DFT results

At the r2SCAN+rVV10 level, the reaction Si2H6(g) → SiH3* + SiH3* (dissociative adsorption; SiH3 goes to the P atom and SiH3 to the In atom) at the two atoms of one dimer (bare In and bare P) on clean InP(001)-2×4 with mixed dimers (2.77 nm² cell) (remark: not checked against measurements) shows a ΔE_ads before reaction (negative if bound) of -0.34 eV and a reaction energy from separated reactants to product of -0.05 eV. According to DD-PBE0 on HSE06 geometries, an oxygen divacancy in HfSiO4 in I41/amd, tetragonal (charge -3, spin 1/2, about C1 symmetry, nucleus: O with 1 Si at 1.62 Å and 2 Hf at 2.17 to 2.36 Å, 3.7 Å from the atom with the most spin) (remark: the sign means little, as η is near 1) has a ¹⁷O quadrupolar coupling constant CQ of 2.75 MHz. According to DD-PBE0, F on O's site in amorphous InGaZnO4 (cooled at 3 K/ps) (at an O site originally bonded to In at 2.06 Å, In at 2.09 Å, In at 2.10 Å, Fermi level at the conduction band minimum, against ½F2 and ½O2) (remark: a learned potential made the glass; not checked against measurements; one site in one model) has a formation energy of the defect in the +1 charge state of -0.50 eV and a formation energy of the defect in the -1 charge state of -0.66 eV. At the LAK level, Mo on Si's site in a stack of amorphous SiO2 between Mo(110) electrodes with 1.8 more O per nm² (at interface 1, 2.4 Å from the electrode's outer plane, bonded to 4 O, 8.9×10¹³ per cm²) (remark: one site in one model; includes another atom's leaving its site; includes a wider rearrangement of the stack; only its sign was checked against measurements) shows a change in the barrier to electrons at the gate electrode (positive when the effective work function goes up) of 0.32 eV.